WC run on rhombohedral yttrium selenide (Y₂Se₃) (R3̄c), (101̄1) face, 11.7 Å slab finished: E_vac − E_VBM = 5.51 eV
DFT (PBEsol) run on Cs3TaO4 (I-42m), (100) surface, 12.2 Å film finished: E_vac − E_VBM = 4.52 eV
DFT (PBEsol) run on In2Ga2AsSb3 (P3m1), (11-20) surface, 4.4 Å film finished: E_vac − E_VBM = 5.15 eV
vdW-DF3-opt1 run on monoclinic thallium zinc chloride (TlZnCl₃) (C2/m), (001) face, 14.6 Å slab (remark: doubtful: the cell may not be fully relaxed) finished: E_vac − E_VBM = 7.23 eV
mTASK run on monoclinic potassium bismuth oxide (KBiO₂) (C2/c), (100) face, 9.6 Å slab finished: E_vac − E_VBM = 4.96 eV
hybrid DFT (HSE06) run on monoclinic B₅P₂AsSb₂ (100) (C2), 15.3 Å slab finished: E_vac − E_VBM = 5.10 eV
HSEsol+SOC run on Hf2ZrS3Se3 (P31m), sheet, 1 layer (remark: doubtful) finished: E_vac − E_VBM = 6.26 eV
hybrid DFT (HSE06) run on CaPb2Te3 (P-3m1), (10-10) surface, 11.8 Å film finished: E_vac − E_VBM = 5.26 eV